Calculated properties

At the GGA-PBEsol level, NaHg2 [P6/mmm] (r2SCAN structure) (remark: the lattice has imaginary phonons at 295 K in one or more functionals) shows a ρ₀λ product along a (constant mean free path approximation) of 15.2 ×10⁻¹⁶ Ω m², a resistivity–mean free path product for transport along c, constant-λ approximation of 10.3 ×10⁻¹⁶ Ω m² and a ρ×λ figure of merit (constant mean free path, from the isotropic average of the conductivity tensor) of 13.1 ×10⁻¹⁶ Ω m².
At the r2SCAN+rVV10 level, hexamethyldisilazane adsorbed on bare ruthenium(0001) (1.01 nm² supercell) shows a dipole moment change per cell upon adsorption (positive end outward = positive) of 0.62 e Å, a ΔΦ of -1.12 eV, a shift in the adsorption energy due to zero-point vibrations of -0.06 eV and a molar entropy of adsorption (harmonic) at 250 °C and 1 bar of -182 J/(mol K).
According to HSE06-D3(BJ)//r2SCAN+rVV10, the etch step (*N)3Si(NH2) + HF(g) → (*N)3SiF + NH3(g) (HF replacing NH2) on amorphous Si3N4 with NH2 and NH surface densities of 4.3 and 4.3 nm⁻² (scission of the 1.73 Å bond at the Si with starting Si-N bonds of 1.73, 1.73, 1.79 and 1.79 Å, in-plane cell area 1.16 nm²) (remark: not checked against measurements; its edge-sharing tetrahedra may be unusually reactive; one patch of a glass that a learned potential made; one site of one small amorphous model; the surface is metastable, as it has a lower form) has an overall reaction energy (isolated reactants to isolated products) of -0.96 eV, an E(adsorbed products) − E(separated reactants) of -1.49 eV and a desorption energy of the gas-phase product of 0.53 eV.
At the PBE0-D3(BJ)//ωB97X-D3(BJ) level, the electron-attachment-induced fragmentation of vapor-phase TiOI into TiI⁻ and neutral O (remark: not checked against measurements) shows a thermochemical reaction threshold ΔE(0 K) of 5.71 eV.